Compound, Symmetry, Method, Remark, Formation energy from the elements [eV atom⁻¹]
ScIn3Ga2Al4N10, C2, MS0, doubtful: it includes the strain energy of another functional's geometry, -0.8
Sc3RhIn3Sn2, "P-62m, No. 189", TM, doubtful: it includes the strain energy of another functional's geometry, -0.6
Sc2Ag2HfZrS8, C2/m, r2SCAN, -, -1.6
Ag7Cu3, "P4/mmm, No. 123", PBEsol, -, 0.0
Pd3AuSn6, "R-3m, No. 166", TM, doubtful: it includes the strain energy of another functional's geometry, -0.4
RuWO5, "Pmma, No. 51", rev-vdW-DF2, doubtful: it includes the strain energy of another functional's geometry, -1.7
Mo3Ga2B2, "Immm, No. 71", optPBE-vdW, doubtful: it includes the strain energy of another functional's geometry, 0.2
La4YAu5, "P4/mmm, No. 123", HSE06, doubtful: it includes the strain energy of another functional's geometry, -0.8
HfTaSe, P4/nmm, PET-MAD-S 1.6 (machine-learned potential), doubtful: it includes the strain energy of another functional's geometry, -0.9
PbCl3, "Fm-3m, No. 225", LDA, -, -0.9
Ru2AuAl3, "P4/mmm, No. 123", PBEsol, -, -0.6
Ta2W3Si10, "C2/m, No. 12", r2SCAN, -, -0.3